DFT results

- MgNa2SbBr (space group P4/nmm), H interstitial: r2SCAN, against HSE06's band edges donor level below the CBM 1.11 eV, acceptor charge transition level referenced to the VBM 0.63 eV, min(ET − EV, EC − ET) for the deepest defect level 0.63 eV, defect formation energy of interstitial hydrogen in the +1 charge state for EF at the top of the valence band 1.17 eV
- AuSbP2F12 (space group Cmce), start: r²SCAN: GW (G0W0 from r2SCAN) calculated energy band gap 7.84 eV
- gallium dichloride (space group Pnna): DFT-HSE06 calculated energy band gap 4.55 eV
- HgS5 (space group P-4b2): r2SCAN+rVV10 volumetric mass density 3.42 g cm⁻³, E_hull (compound itself excluded from the hull) 180 meV atom⁻¹, cohesive energy 2.59 eV/atom
- GaZn16Ge15N32 (space group P1): DFT-r2SCAN G-modulus 95 GPa, E 243 GPa
- LuAgCu3In3Si4S16 (space group P-4): the study of doping limits (r2SCAN, against HSE06's band edges) p-type Fermi level limit above Ev 1.22 eV, depth of the n-type pinning level below the bottom of the conduction band 1.27 eV, min(n-type doping limit below CBM, p-type doping limit above VBM) 1.22 eV
- SrBeF4 (space group P21/c): DFT-r2SCAN volumetric mass density 3.88 g cm⁻³, E_hull (compound itself excluded from the hull) 7 meV atom⁻¹, cohesive energy 5.44 eV/atom
- Th4SrBa3O12 (space group R3c): DFT-r2SCAN compression modulus 112 GPa
- Hf2ZrOs3Ir3Al3 (space group P3m1): DFT-r2SCAN E_f -0.87 eV/atom
- (100)-oriented scandium oxyorthosilicate surface (space group C2/c): DFT-r2SCAN surface energy γ 1.15 J/m2
- Sr4AsTe2Br (space group I4/mmm): DFT-HSE06 calculated min. direct gap 1.99 eV, calculated band gap with SOC 1.87 eV
- Fe2CaAsN (space group Cmcm): DFT-r2SCAN volume per atom 14.4 Å3/atom
- BiSrSbO6 (space group P312): r2SCAN+rVV10 compression modulus 95 GPa
- calcium magnesium metasilicate diopside: r2SCAN+rVV10 compression modulus 121 GPa; vs lab value: bulk modulus = 111.8 GPa (pyroxene, 300 K, isothermal)
- Nb4Sc4Ba7KO24 (space group P-43m): DFT-PBEsol E_f -3.12 eV/atom
- Nb4C3 (space group R-3m), no spin: DFT-r2SCAN volumetric mass density 7.74 g cm⁻³, cohesive energy 7.59 eV/atom, N(EF) 0.257 per eV per atom
- LuMnVO4 (space group P4122): DFT-r2SCAN volume per atom 12.2 Å3/atom
- Ga2Be3Si6O18 (space group P6/mcc): DFT-r2SCAN G-modulus 73 GPa, E 193 GPa
- CuY2LuO6 (space group Cmme): DFT-HSE06 calculated min. direct gap 2.02 eV
- MgTa2O6 (space group P-31m): DFT-r2SCAN G-modulus 71 GPa, E 182 GPa
- SrLaGaTiO6 (space group R3): DFT-HSE06 calculated min. direct gap 4.97 eV, calculated band gap with SOC 4.96 eV
- Au2HfIn (space group Fm-3m), (110) surface: DFT-r2SCAN E_vac − EF 4.62 eV
- Ba2Ac2Si2O9 (space group P21/c): DFT-r2SCAN volume per atom 17.4 Å3/atom
- MgSrTe2 (space group I4/mcm): r2SCAN+rVV10 compression modulus 39 GPa